Calculated properties

Task: estimate the transition-state theory on rev-vdW-DF2//r²SCAN+rVV10 result for the reaction CH3* + H* → CH4(g) (recombinative desorption) at two top atoms that surface each other across a trough (Si-CH3 and Si-H) on otherwise hydrogen-covered silicon (110) surface (A = 1.25 nm² per surface cell) (remark: r2SCAN+rVV10 missed its lab check on barriers).
Answer: log10 k (s⁻¹) for barrier crossing from the initial state of the path, 400 °C -6.9, log10 k (s⁻¹) for barrier crossing from the initial state of the path, 600 °C -2.2, log10 k (s⁻¹) for barrier crossing from the initial state of the path, 800 °C 0.7 and log10 k (s⁻¹) for barrier crossing from the initial state of the path, 1000 °C 2.7

Task: estimate the transition-state theory on HSE06-D3(BJ)//r²SCAN+rVV10 result for the reaction Mg(C5H5)2(g) + H* → MgC5H5* + C5H6(g) (exchange with a surface group; the molecule's C atom bonds to the surface group's H atom, and the rest of the molecule stays on the surface) at a surface P atom on H-covered In₀.₅Ga₀.₅P(001)-2×2 (one hydrogen bonded to each dimer, in-plane cell area 1.28 nm²) (remark: not checked against measurements; one random arrangement of the alloy; the products lie above the transition state).
Answer: common logarithm of the rate constant in s⁻¹ for the adsorbed reactant to cross the barrier at 400 °C 7.8, common logarithm of the rate constant in s⁻¹ for the adsorbed reactant to cross the barrier at 550 °C 8.8 and common logarithm of the rate constant in s⁻¹ for the adsorbed reactant to cross the barrier at 700 °C 9.4

Task: estimate the transition-state theory on HSE06-D3(BJ)//r²SCAN+rVV10 result for the reaction H* + H* → H2(g) (recombinative desorption) at the two atoms of one dimer (Si-H and Si-H) on otherwise clean Si(001)-2×1, with one As atom just under the site (2.36 nm² cell) (remark: r2SCAN+rVV10 missed its lab check on barriers; its electronic state is in doubt).
Answer: log k (base 10, s⁻¹), 400 °C -5.4, log k (base 10, s⁻¹), 600 °C -1.1, log k (base 10, s⁻¹), 800 °C 1.7 and log k (base 10, s⁻¹), 1000 °C 3.6

Task: estimate the transition-state theory on HSE06-D3(BJ)//r²SCAN+rVV10 result for the etch step *OH + *OH → *O + H2O(g) (H2O forming from OH and a neighbouring OH; once the site has reacted with 2 HCl) on clean (0001)-oriented α-Al₂O₃ slab (surface area of 1.37 nm² per cell) (remark: not checked against measurements; the initial surface may have a lower form; the products lie above the transition state).
Answer: base-10 logarithm of the rate constant over the barrier, in s⁻¹, at 25 °C -11.6, base-10 logarithm of the rate constant over the barrier, in s⁻¹, at 250 °C -0.7 and base-10 logarithm of the rate constant over the barrier, in s⁻¹, at 600 °C 5.1

Q: What does transition-state theory on HSE06-D3(BJ)//r²SCAN+rVV10 give for the reaction NH3(g) → NH2* + H* (dissociative adsorption; NH2 goes to the Si atom and H to the C atom) at two bonded surface atoms (bare Si and bare C) on otherwise hydrogen-covered 4H-SiC(112̄0) (A = 1.07 nm² per surface cell) (remark: r2SCAN+rVV10 missed its lab check on barriers)?
A: The common logarithm of the rate constant in s⁻¹ for the adsorbed reactant to cross the barrier at 1100 °C is 11.2, the common logarithm of the rate constant in s⁻¹ for the adsorbed reactant to cross the barrier at 1350 °C is 11.5 and the common logarithm of the rate constant in s⁻¹ for the adsorbed reactant to cross the barrier at 1600 °C is 11.7.

Q: What does transition-state theory on rev-vdW-DF2//r²SCAN+rVV10 give for the reaction F* + H* → HF(g) (recombinative desorption) at the two atoms of one dimer (Si-F and Ge-H) on otherwise clean Si(001)-2×1 (in-plane supercell area of 2.36 nm²) (remark: r2SCAN+rVV10 missed its lab check on barriers; the products lie above the transition state)?
A: The log10 of the first-order rate constant for barrier crossing in 1/s at 400 °C is -2.7, the log10 of the first-order rate constant for barrier crossing in 1/s at 600 °C is 1.0, the log10 of the first-order rate constant for barrier crossing in 1/s at 800 °C is 3.3 and the log10 of the first-order rate constant for barrier crossing in 1/s at 1000 °C is 4.9.

Task: estimate the transition-state theory on RPBE//r²SCAN+rVV10 result for the reaction O-Hf(NEtMe)3* → O-HfH(NEtMe)2* + MeN=CHMe (β-hydride elimination; following O-H* + Hf(NEtMe)4 → O-Hf(NEtMe)3* + HNEtMe; the grafted Hf is bonded to one O and one OH of the surface) on silanol-terminated SiO₂(101) in the α-cristobalite structure, α_OH = 4.9 OH/nm² (single silanols only) (A = 1.63 nm² per surface cell) (remark: not checked against measurements; the products lie above the transition state; the saddle may be that of another motion).
Answer: log k (base 10, s⁻¹), 100 °C -7.4, log k (base 10, s⁻¹), 200 °C -3.1, log k (base 10, s⁻¹), 300 °C -0.3 and log k (base 10, s⁻¹), 400 °C 1.7

Q: What does transition-state theory on r²SCAN+rVV10 give for the reaction AsH2* + H* → AsH* + H2(g) (elimination from an adsorbed fragment; the group's H leaves with the other site's H) at a threefold atom at the trench's edge and the dimer atom that it bears (Ga-AsH2 and As-H) on otherwise clean GaAs(001)-β2(2×4) (2.55 nm² cell) (remark: not checked against measurements)?
A: The log k (base 10, s⁻¹), 400 °C is 0.4, the log k (base 10, s⁻¹), 550 °C is 2.9 and the log k (base 10, s⁻¹), 700 °C is 4.6.

Task: estimate the transition-state theory on rev-vdW-DF2//r²SCAN+rVV10 result for the reaction O-Ta(NMe2)4* + H2O → O-Ta(NMe2)3(OH)* + HNMe2 (co-reactant's ligand exchange; following O-H* + Ta(NMe2)5 → O-Ta(NMe2)4* + HNMe2; the grafted Ta is bonded to two O of the surface) on a-InGaZnO₄ with 6.9 OH/nm² (A = 1.16 nm² per surface cell) (remark: r2SCAN+rVV10 missed its lab check on barriers; a higher saddle may lie on the way; a lower path may exist; one patch of a glass that a learned potential made; the barrier may be largely the molecule's release from another site).
Answer: common logarithm of the rate constant in s⁻¹ for the adsorbed reactant to cross the barrier at 300 °C 1.8 and common logarithm of the rate constant in s⁻¹ for the adsorbed reactant to cross the barrier at 400 °C 3.5

Task: estimate the transition-state theory on RPBE//r²SCAN+rVV10 result for the reaction H* + H* → H2(g) (recombinative desorption) at two neighbouring top atoms (C-H and C-H) on H-covered diamond(111) (0.88 nm² cell) (remark: r2SCAN+rVV10 missed its lab check on barriers; a spin crossing wasn't calculated).
Answer: log10 of the first-order rate constant for barrier crossing in 1/s at 700 °C -5.2, log10 of the first-order rate constant for barrier crossing in 1/s at 900 °C -1.7 and log10 of the first-order rate constant for barrier crossing in 1/s at 1100 °C 0.7

Task: estimate the transition-state theory on r²SCAN+rVV10 result for the etch step *WO + *F → WOF(g) (the W is an adatom, and takes F from the terrace) on W(110) with 3.5×10¹⁴ F/cm² on its terrace (surface area of 1.13 nm² per cell) (remark: not checked against measurements; a higher saddle may lie on the way; the products lie above the transition state; the saddle may be that of another motion).
Answer: base-10 logarithm of the rate constant over the barrier, in s⁻¹, at 25 °C 5.1, base-10 logarithm of the rate constant over the barrier, in s⁻¹, at 250 °C 8.5 and base-10 logarithm of the rate constant over the barrier, in s⁻¹, at 600 °C 10.2

Q: What does transition-state theory on r²SCAN+rVV10 give for the reaction H* + H* → H2(g) (recombinative desorption) at the two atoms of one dimer (Si-H and Si-H) on H-covered Si₀.₇₅Ge₀.₂₅(001)-2×1, coherently strained to Si (−1.0% in-plane strain) (A = 2.36 nm² per surface cell) (remark: this method missed its lab check on barriers; one random arrangement of the alloy)?
A: The log k (base 10, s⁻¹), 400 °C is -6.2, the log k (base 10, s⁻¹), 600 °C is -1.7, the log k (base 10, s⁻¹), 800 °C is 1.2 and the log k (base 10, s⁻¹), 1000 °C is 3.1.

Task: estimate the transition-state theory on rev-vdW-DF2//r²SCAN+rVV10 result for the etch step *Al + *Br → AlBr(g) (the Al is an adatom, and takes Br from the terrace) on NiAl(110) with 1.1 Br per nm² on its terrace (0.92 nm² cell) (remark: not checked against measurements; a higher saddle may lie on the way; the products lie above the transition state).
Answer: base-10 logarithm of the rate constant over the barrier, in s⁻¹, at 25 °C 11.4, base-10 logarithm of the rate constant over the barrier, in s⁻¹, at 250 °C 11.8 and base-10 logarithm of the rate constant over the barrier, in s⁻¹, at 600 °C 12.0

Task: estimate the transition-state theory on rev-vdW-DF2//r²SCAN+rVV10 result for the etch step *IrF + *F → IrF2(g) (the Ir is an adatom, and takes F from the terrace) on Ir(111) with 1.0 F per nm² on its terrace (1.02 nm² cell) (remark: not checked against measurements; a structure isn't fully relaxed; the products lie above the transition state).
Answer: base-10 logarithm of the rate constant over the barrier, in s⁻¹, at 25 °C 4.4, base-10 logarithm of the rate constant over the barrier, in s⁻¹, at 250 °C 7.9 and base-10 logarithm of the rate constant over the barrier, in s⁻¹, at 600 °C 9.8

Task: estimate the transition-state theory on ωB97M-V//r²SCAN+rVV10 result for the reaction C2H5* + H* → C2H6(g) (recombinative desorption) at two bonded surface atoms (Ga-C2H5 and N-H) on otherwise uncovered (112̄0) surface of GaN (A = 1.14 nm² per surface cell) (remark: r2SCAN+rVV10 missed its lab check on barriers).
Answer: log k (base 10, s⁻¹), 700 °C 2.1, log k (base 10, s⁻¹), 900 °C 4.1 and log k (base 10, s⁻¹), 1100 °C 5.4

Q: What does transition-state theory on r²SCAN+rVV10 give for the reaction PH3(g) → PH2* + H* (dissociative adsorption) at the two atoms of one dimer (bare Ge and bare Ge) on 2×1-reconstructed Ge(001), otherwise Cl-terminated (A = 2.56 nm² per surface cell) (remark: this method missed its lab check on barriers)?
A: The common logarithm of the rate constant in s⁻¹ for the adsorbed reactant to cross the barrier at 300 °C is 4.1, the common logarithm of the rate constant in s⁻¹ for the adsorbed reactant to cross the barrier at 400 °C is 5.3 and the common logarithm of the rate constant in s⁻¹ for the adsorbed reactant to cross the barrier at 500 °C is 6.2.